Calculated properties

formula & space group & case & experiment & functional & remark & result \\
\hline
NbPSe & Immm, #71 & (0 0 1) face & - & r²SCAN+rVV10 & - & work function 5.2 eV \\
1.5 µm of Al3InAsP3, doped to 1e15 cm⁻³ & - & - & - & band-to-band tunnelling in the simulated diode, from HSE06-matched PBE bands & an upper limit & log10 of the tunnelling current at breakdown -20 A/cm² \\
LiAlGeO4 & Imma, #74 & - & - & HSE06 & - & bulk modulus in HSE06 165 GPa; shear modulus in HSE06 104 GPa; Young's modulus in HSE06 257 GPa \\
GaIn3As3P at −1.8% strain & - & - & - & HSE with spin-orbit coupling, exact exchange interpolated by composition & - & height of the lowest X or L valley 0.444 eV \\
Mg4Ir2Pt & I4/mmm, #139 & - & - & LDA & - & density 10.69 g/cm³; states at Fermi level 0.32 per eV per atom \\
aluminum-doped SnO2 with a dopant concentration of 10^17 cm⁻³, grown at 900 °C and anion share 1 & - & - & - & VASP (PBEsol with hybrid band edges) & - & acceptor level 1.02 eV \\
zinc-doped GaAs with a dopant concentration of 10^19.15 cm⁻³, grown at 950 °C and anion share 0.5 & - & - & - & VASP (PBEsol with hybrid band edges) & - & log10 of the holes per cm³ 19.15; log10 of the compensating charge per cm³ 16; log10 of the solubility per cm³ 20.19; supersaturation -0.501 eV \\
marcasite FeS2 & Pnnm & - & formation enthalpy = -169.4 kJ/mol (marcasite, 298 K) & r²SCAN+rVV10 & - & energy of formation -0.6 eV per atom \\
Lu3SbS6 & C2/c, #15 & (0 1 0) face & - & r²SCAN+rVV10 & - & ionization potential 6.0 eV \\
Rb2Zn3O4 & Ibam, #72 & - & - & r²SCAN+rVV10 & - & volume 15 Å³ per atom \\
F–Si–O–Si(O)(O)–NH2 surface dimer (ε = −1%) & - & - & - & PBE & - & strain and crowding energy 0.10 eV per dimer; ionisation energy 4.92 eV \\
ErAl3 & Pm-3m & - & saturation moment per atom = 1.55 μB (saturation reported difficult to reach) & r2SCAN & 4f moments left out & net moment 0.0 μB per atom \\
TiCuGa2 & P4/mmm, #123 & - & - & PBE & - & theoretical band gap 0.0 eV \\
SrCu & P63/mmc & (0001) surface & - & PBE & - & surface energy 0.3 J/m² \\
YZrF7 & P21, #4 & - & - & r2SCAN & - & theoretical band gap 6.9 eV \\
LaNi4Cd & F-43m, #216 & - & - & r2SCAN & - & density 8.93 g/cm³; energy above competing phases 32 meV/atom; cohesive energy 4.15 eV/atom; states at Fermi level 0.46 per eV per atom \\
D022 hafnium trialuminide & I4/mmm, #139 & (1 0 1) face & - & PBE & - & work function 4.3 eV \\
double perovskite NaBa2IO6 & - & - & - & r²SCAN+rVV10 & - & volume 14 Å³ per atom \\
TiN: the TiN(001) surface with 1 Cl and 2 H added, and 1 N removed, structure 3fb9c3 & - & - & - & our DFT code (PBEsol) & - & energy from the start 0.37 eV \\
marcasite-type OsAs2 & - & - & - & r²SCAN+rVV10 & - & energy of formation -0.3 eV per atom \\
Li2SnS3 & Imm2 & - & - & an optimally tuned hybrid (PBE-based, with a spin-orbit correction) & - & theoretical excess of the least direct gap over the band gap, by the optimally tuned hybrid 0.05 eV \\
FrPaO3 & Pm-3m, #221 & (1 0 0) face & - & r²SCAN+rVV10 & - & ionization potential 4.3 eV \\
Ba2SrPd2 & R-3m, #166 & - & - & r2SCAN & - & net moment 0.0 μB per atom \\
Ba2PtHg & Fm-3m, #225 & (1 0 0) face & - & r2SCAN & - & surface energy 0.5 J/m² \\
PrGaGe & I41md, #109 & - & - & r2SCAN & - & volume 22 Å³ per atom \\
Hf2BBi2 & P-3m1 & - & - & r2SCAN & - & net moment 0.0 μB per atom \\
diamond (C), doped with 10^17.4 cm⁻³ B, grown at 1100 °C & - & - & - & VASP (PBEsol) & in holes, at the solubility limit & log10 of the doping limit per cm³ 18.28 \\
Si: silicon with 1 Ge and 1 Sb added, and 3 Si removed, in charge state −1, structure e4d7e5 & - & - & - & our DFT code (PBEsol) & - & energy from the start -0.79 eV \\
half-Heusler LiMgBi & - & - & - & r²SCAN+rVV10 & - & energy of formation -0.3 eV per atom \\
CsBaPt4 & F-43m & (110) surface & - & r²SCAN+rVV10 & - & surface energy 1.1 J/m² \\
SrLaAl4 & P6/mmm, #191 & - & - & r2SCAN & - & volume 27 Å³ per atom \\
C15 HfW2 & - & - & - & PBE & - & net moment 0.0 μB per atom \\